{"compound": "IrAg7", "space_group": "Fm-3m", "method": "rMS-RPBEl", "N(E) within ~0.2 eV of EF [states/eV per atom]": 0.414}
{"compound": "Ni3ZnSi2", "space_group": "P6/mmm, #191", "method": "AM05", "N(E) within ~0.2 eV of EF [states/eV per atom]": 0.454}
{"compound": "AgRhCuSi", "space_group": "F-43m, #216", "system": "on the lattice of IrRhCuSi", "method": "LDA", "N(E) within ~0.2 eV of EF [states/eV per atom]": 0.430, "average Fermi velocity [10⁵ m/s]": 7.519}
{"compound": "Ca2Cu3Sb", "space_group": "R-3m", "method": "r2SCAN+D3(BJ)", "N(E) within ~0.2 eV of EF [states/eV per atom]": 0.449}
{"compound": "Zr2Hf3Ir", "space_group": "R-3m, #166", "method": "rSCAN", "N(E) within ~0.2 eV of EF [states/eV per atom]": 0.979}
{"compound": "Ir2Cu3Al3", "space_group": "P-62m, #189", "method": "LDA", "N(E) within ~0.2 eV of EF [states/eV per atom]": 0.275}
{"compound": "Ca2AgZn", "space_group": "P4/mmm, #123", "method": "PBEsol", "N(E) within ~0.2 eV of EF [states/eV per atom]": 0.777, "Voigt–Reuss–Hill shear modulus [GPa]": 20.05, "polycrystalline Young's modulus (Hill) [GPa]": 51.51, "elastic stiffness coefficient c11 [GPa]": 68.58, "elastic stiffness coefficient c12 [GPa]": 19.95, "elastic stiffness coefficient c13 [GPa]": 31.34}
{"compound": "WRuRhPt", "space_group": "Pmmm, #47", "method": "LDA", "N(E) within ~0.2 eV of EF [states/eV per atom]": 0.803, "average Fermi velocity [10⁵ m/s]": 3.809}
{"compound": "TaNbSi3C5", "space_group": "P3m1, #156", "system": "at 6 GPa", "method": "mBEEF", "remark": "doubtful: the average over energy may be far from the value at the Fermi level itself, and can even change the other way", "N(E) within ~0.2 eV of EF [states/eV per atom]": 0.321}
{"compound": "Nb4AsP3", "space_group": "C2, #5", "system": "-1.5% biaxial strain in the (001) plane", "method": "optB88-vdW", "N(E) within ~0.2 eV of EF [states/eV per atom]": 0.119}
{"compound": "NbPt", "space_group": "Pmma", "method": "PBEsol", "N(E) within ~0.2 eV of EF [states/eV per atom]": 0.835, "average Fermi velocity [10⁵ m/s]": 4.137}
{"compound": "LaAu2Zn3", "space_group": "P6/mmm", "method": "PBEsol", "N(E) within ~0.2 eV of EF [states/eV per atom]": 0.543, "Voigt–Reuss–Hill shear modulus [GPa]": 40.93, "polycrystalline Young's modulus (Hill) [GPa]": 108.6, "elastic stiffness coefficient c11 [GPa]": 153.3, "elastic stiffness coefficient c12 [GPa]": 73.47, "elastic stiffness coefficient c13 [GPa]": 78.22}
{"compound": "Ir7Rh2", "space_group": "P-31m, #162", "method": "r2SCAN", "N(E) within ~0.2 eV of EF [states/eV per atom]": 0.961}
{"compound": "ScHfP2", "space_group": "R-3m", "method": "r2SCAN", "N(E) within ~0.2 eV of EF [states/eV per atom]": 0.338, "average Fermi velocity [10⁵ m/s]": 7.113, "unscreened plasma energy averaged over polarisation directions [eV]": 5.555, "free-carrier plasma energy in the ab plane [eV]": 5.647, "unscreened plasma frequency along c [eV]": 5.365, "⟨ρλ⟩ (orientational average) [10⁻¹⁶ Ω m²]": 12.85}
{"compound": "Ti4RuAlC2", "space_group": "P-6m2, #187", "system": "on the lattice of Zr4RuAlC2", "method": "HSE06", "N(E) within ~0.2 eV of EF [states/eV per atom]": 0.555}
{"compound": "La2MnO4", "space_group": "I4/mmm, #139", "method": "r2SCAN+rVV10", "remark": "not the ground state", "N(E) within ~0.2 eV of EF [states/eV per atom]": 0.335, "spin polarisation in the vicinity of the Fermi level [%]": -81.20, "highest spin magnetic moment among all atomic sites [μ_B]": 3.873}